Calculated properties

amorphous In-Ga-Zn oxide (In:Ga:Zn = 10:1:1), In atom (bonded to 5 O; 3.84 Å from the defect) at interstitial H (charge +1; as a hydroxyl; nearest metals Ga at 2.4 Å, In at 2.6 Å, In at 2.9 Å, In at 3.1 Å and In at 3.3 Å); DFT-r2SCAN (remark: not checked against measurements; a learned potential made the glass; includes a lasting rearrangement of the glass; without the cell's charged background, about 0.2 eV higher per unit of positive charge; with the core hole its sign may differ); In 1s BE shift (initial state only) vs. mean In BE of the defect-free film -0.24 eV; initial-state contribution to the In 1s binding energy shift, referenced to the same atom with no defect present -0.18 eV
clean (100)-oriented MgO surface, surface Mg atom (bonded to 5 O, and to O of the adsorbate; 0.1 Å above the adsorbate-free surface's top heavy atom; one of 2 alike) beside intact adsorbed acetylacetone (enol), adsorbate coverage of 0.71 per nm²; PBEsol ΔSCF on r2SCAN+rVV10 geometries (remark: its calibration, in a metal, may not carry over; at best metastable, as a reacted form is lower); magnesium 2p3/2 ionisation energy referred to the adsorbate-free surface's vacuum level after calibration against a single measured line 53.60 eV
protolytic elimination of CH<sub>3</sub>OH from Hf(CH<sub>3</sub>O)<sub>4</sub> + HCl to form Hf(CH<sub>3</sub>O)<sub>3</sub>Cl in the gas phase; PW6B95-D3(BJ) on a saddle from the learned potential OrbMol-v2 (remark: not checked against measurements; DFT didn't confirm this saddle); electronic energy of the singlet transition state relative to the separated reactants -24.3 kJ/mol
(Zn, Ti)-codoped w-GaN with Zn on 25% and Ti on 25% of cation sites, fully relaxed, single Ga<sub>24</sub>Zn<sub>12</sub>Ti<sub>12</sub>N<sub>48</sub> SQS; r2SCAN+rVV10 (remark: this method missed its lab check); ε<sub>∞</sub>,⊥ 6.50; optical dielectric constant along the c-axis 6.70
the gas-phase ion-pair formation e⁻ + ZrI3 → ZrI2⁺ + I⁻ + e⁻; PBE0-D3(BJ)//ωB97X-D3(BJ) (remark: not checked against measurements); thermochemical threshold at 0 K 7.73 eV
yttrium-doped tetragonal ZrO<sub>2</sub> (space group P42/nmc) with Y on 12.5% of its cation sites and compensating vacancies on 3.12% of its O sites, lattice-matched to the polar phase's (111) plane under 0% biaxial strain, own minimum-energy orientation, cation disorder from a single Zr<sub>28</sub>Y<sub>4</sub>O<sub>62</sub> SQS; r2SCAN+rVV10 (remark: not checked against measurements; the tetragonal cell is distorted, and is tetragonal only on average); ⟨ε<sub>∞</sub>⟩ 4.93
CuBe2 (space group Fd-3m); RPBE; unit cell dimension a 6.0561 Å [lab value: a = 5.952 Å (MgCu2 type, Cu-rich)]
HfSi (space group Pnma), stoichiometric crystal; PBEsol + transition-state theory with r2SCAN vibrations (remark: the same calculation in r2SCAN missed its lab check on diffusion in compounds; a lower path may exist); E<sub>a</sub> of the net-transport (non-tracer) diffusivity of Hf along b at 300 °C 5.76 eV; lg D of Hf parallel to b at 100 °C, mass-transport diffusivity rather than tracer diffusivity, D in cm² s⁻¹ -77.9; lg D of Hf parallel to b at 300 °C, mass-transport diffusivity rather than tracer diffusivity, D in cm² s⁻¹ -50.8; lg D of Hf parallel to b at 400 °C, mass-transport diffusivity rather than tracer diffusivity, D in cm² s⁻¹ -43.3
gas-phase reaction [InCl2(OMe)]2 → 2 InCl2(OMe); ωB97M-V//PBE0-D3(BJ) (remark: not checked against measurements); reaction enthalpy for dissociation at 298 K 239.2 kJ/mol; Gibbs free energy of reaction at 298 K and 1 bar 177 kJ/mol; Gibbs free energy of reaction at 500 K and 1 bar 133 kJ/mol; Gibbs free energy of reaction at 700 K and 1 bar 89 kJ/mol
indium gallium oxide (amorphous, 1 In per 5 Ga), Ga atom (neighbours O at 1.85, 1.90, 1.99, 2.04 and 2.29 Å; H at 1.84 Å; nearest metal Ga at 2.77 Å; 1.84 Å from the defect) with the most spin in its sphere at an O vacancy holding two H (charge +1; as H2; the missing O was bonded to 3 Ga; nearest metals Ga at 2.2 Å, Ga at 2.2 Å, Ga at 2.5 Å, In at 3.5 Å and Ga at 3.7 Å); DFT-r2SCAN (remark: not checked against measurements; a learned potential made the glass; it may ionize in a larger cell; this method's Ga and In couplings were 30 to 70% too small in two measured radicals; the isotropic part lacks core polarization; this form is never the stable one in HSE06); isotropic component of the ⁶⁹Ga hyperfine coupling tensor 1270 MHz; principal hyperfine parameter A<sub>ii</sub>(⁶⁹Ga), smallest by absolute value 1226 MHz; ⁶⁹Ga hyperfine coupling A<sub>yy</sub> (intermediate-magnitude principal value) 1233 MHz; principal ⁶⁹Ga HFCC (largest in magnitude) 1350 MHz
B<sub>2</sub>H<sub>6</sub> on Ru(0001) with every fcc hollow filled by H, molecularly adsorbed at 0.99 per nm²; r2SCAN+rVV10; Q<sub>Bader</sub>(adsorbate), net -0.02 e; adsorbate-induced work-function shift, Δφ -0.01 eV
PtZr (space group Cmcm, orthorhombic), DFT-r2SCAN optimised structure, a<sub>0</sub> < c<sub>0</sub> < b<sub>0</sub>; LAK (remark: the lattice has imaginary phonons at 295 K in one or more functionals); product of bulk resistivity and electron mean free path for current along a, with constant mean free path 12.9 ×10⁻¹⁶ Ω m²; ρ₀λ product along b (constant mean free path approximation) 23.3 ×10⁻¹⁶ Ω m²; ρλ along the c axis at constant λ 22.6 ×10⁻¹⁶ Ω m²; ρλ product (constant mean free path, from the direction-averaged conductivity) 18.2 ×10⁻¹⁶ Ω m²
the gas-phase ion-pair formation e⁻ + ScMe2(OH) → ScMe2⁺ + OH⁻ + e⁻; PBE0-D3(BJ)//ωB97X-D3(BJ) (remark: not checked against measurements); thermochemical threshold at 0 K 9.77 eV
Al<sub>2</sub>IrLi (space group Fm-3m, cubic); DFT-PBEsol (remark: not checked against measurements); squared Drude plasma energy 50.4 eV²
hydroxylated monoclinic HfO2(-111), with 2.3 terminal OH and 2.3 bridging OH per nm², surface O atom (bonded to H and Hf, and to Hf of the adsorbate; level with the adsorbate-free surface's top heavy atom) beside intact adsorbed Hf(NEtMe)4, coverage 0.76 per nm²; r2SCAN on r2SCAN+rVV10 geometries; Bader atomic charge q(O) in the electronic ground state -1.28 e; Bader charge of O with the core hole (hole charge included) -0.88 e
(Mg, Sn)-codoped w-AlN with Mg on 4.17% and Sn on 4.17% of cation sites, fully relaxed, single Al<sub>44</sub>Mg<sub>2</sub>Sn<sub>2</sub>N<sub>48</sub> SQS; DFT-r2SCAN (remark: not checked against measurements); a-axis length 3.133 Å; c-axis length 5.018 Å
gas-phase dissociation Hf(OiPr)3⁻ → Hf(OiPr)2 + OiPr⁻; ωB97M-V//ωB97X-D3(BJ) (remark: not checked against measurements); reaction energy for dissociation at 0 K 3.44 eV
SiO<sub>2</sub> (amorphous, dried, strained exposed Si, 1.4 free OH/nm²), SiH3Cl adsorbed, 1.45 nm² supercell, gas pressure 10 Pa; transition-state theory on optB88-vdW//r2SCAN+rVV10 (remark: not checked against measurements; one patch of a glass that a learned potential made; the slab has a lower form); log₁₀ of the equilibrium fractional surface coverage of the undissociated molecule at 250 °C, reactions excluded -7.0
the fcc Ir(111) / about 5 Å of melt-quenched TiN / fcc Ir(111) junction, mean of 3 small samples, listed from the bottom up, close-packed rows parallel, the two leads aligned; r2SCAN + Landauer transport (remark: this method missed its lab check on sharp joins of pure metals; a learned potential made the glass; the film has reacted with the leads); Sharvin-corrected specific resistance 4.85 fΩ m²
amorphous In-Ga-Zn-O (In:Ga:Zn = 2:1:2), nearest metal to an H on metal at an O vacancy holding one H (charge +1); LAK on r2SCAN geometries (remark: such values missed their lab check; a learned potential made the glass; some sites include a lasting rearrangement of the glass); absolute ⁶⁷Zn C_Q (mean of 4 sites where that metal is Zn) 22.4 MHz; minimum absolute nuclear quadrupole coupling constant C_Q of zinc-67 among 4 sites where that atom is zinc 16.3 MHz; ⁶⁷Zn C_Q magnitude (max of 4 Zn sites) 28.4 MHz; spread (1 s.d.) in the absolute value of the nuclear quadrupole coupling constant C_Q of ⁶⁷Zn among 4 sites where the atom is zinc 5.0 MHz
V_O in an a-Al<sub>2</sub>O<sub>3</sub> stack with W(110) electrodes on both sides and 6.2 excess O/nm², 1.4 Å from the outermost atomic plane of the electrode at interface 2, coordinated by 1 Al and 3 W, 8.8×10¹³ cm⁻²; DFT-r2SCAN (remark: one site in one model; not checked against measurements); formation energy with the electron reservoir at the electrode Fermi level and O<sub>2</sub> molecules as the atomic reservoir 4.24 eV; scavenging energy for moving this site's O to an interstitial site inside the electrode (negative = favourable) 4.62 eV; O transfer energy from this site to the nearer interface (negative = favourable) 0.14 eV
WSi<sub>2</sub> (space group I4/mmm, tetragonal), randomly distributed C interstitials, c = 3.2/100 per lattice site; r2SCAN on PBEsol geometries (remark: the interstitials may not be on their most stable site); N(E<sub>F</sub>) 0.095 states/(eV atom)
diamond cubic Si (space group Fd-3m), Al on Si's site next to Au on Si's site, charge -1, spin 1/2, about Cs symmetry, nucleus: Al with 3 Si at 2.43 to 2.44 Å and 1 Au at 2.53 Å, part of the defect, 3.77 Å from the atom with the most spin; DD-PBE0 on HSE06 geometries; ²⁷Al quadrupolar coupling constant 15.3 MHz; local spin population from Voronoi analysis 0.014 electrons
beta-Si3N4 (space group P63/m), Na on Si's site, charge -3, no free-carrier scattering, 1e20 defects/cm³, averaged over directions; PBEsol (partly with r2SCAN force constants) + T-matrix and Boltzmann transport (remark: the same calculation in r2SCAN missed its lab check on dopants that give free carriers; the defect's scattering is probably a little low; this method makes the pure crystal's conductivity far too high); 1/κ<sub>defective</sub> − 1/κ<sub>pristine</sub> at room temperature 13 m K/kW